Computed values

* LiSr3AsO6 (R-3c, #167): GGA-PBEsol C33 194.7 GPa, C44 47.52 GPa, ω_max(Γ) of the simulation cell 648.0 cm^-1, Hill-averaged Poisson ratio 0.268, aggregate compressional wave velocity VP 6.056 km s⁻¹, transverse elastic wave velocity in the polycrystal 3.409 km s⁻¹
* ordered Sn2SbBr0.25Cl0.75 (R-3m, #166): LDA atomic volume 28.5 A^3/atom
* BiSb3STe5 (Cm), neutral Te vacancy (site 2 of 5), 30-atom cell, from the pure elements: PET-OMat-S+D3(BJ) (machine-learned potential) defect formation energy 1.41 eV
* calcium manganese silicide CaMnSi (P4/nmm, #129), (100)-oriented surface, 9.8 Å film: LDA density of states N(E) averaged over approximately EF ± 0.2 eV 0.829 states/eV per atom, spin polarization near the Fermi level -18.91 %, maximum atom-resolved spin moment 2.880 Bohr magnetons
* Ag4BrCl3 (Pm-3m): GGA-PBE static relative permittivity 17.6
* PtPdCo2 intermetallic (Pmmm, #47), (110)-oriented surface, 8.7 Å film: r2SCAN+rVV10 density of states N(E) averaged over approximately EF ± 0.2 eV 0.896 states/eV per atom, spin polarization near the Fermi level -68.16 %, maximum atom-resolved spin moment 2.212 Bohr magnetons
* iron arsenide Fe2As (P4/nmm, #129): GGA-PBEsol heat of formation -0.13 eV per atom
* zirconium oxide ZrO2 (P4_2/nmc, #137), (100)-oriented surface, 5.4 Å film: r²SCAN E_vac − E_VBM 5.00 eV
* Zr2SSe2Te (P3m1), As substituting for Se (site 4 of 4), 1 in 12: PBE+D3(BJ) (remark: doubtful) density of states N(E) averaged over approximately EF ± 0.4 eV 0.485 states/eV per atom
* brookite TiO2(010) surface (Pbca, #61), 4.6 Å film: HSE E_vac − E_VBM 9.17 eV; vs experiment: TiO2 (anatase, I41/amd): ionisation energy = 7.3 eV (valence band maximum relative to vacuum)
* B2AsSb(11-20) surface (R3m, #160), 7.2 Å film: MACE-MPA-0 (machine-learned potential) γ_surf 0.70 J/m²
* ZrAl3-type Pd3Tl (I4/mmm): GGA-PBEsol density of states N(E) averaged over approximately EF ± 0.4 eV 0.447 states/eV per atom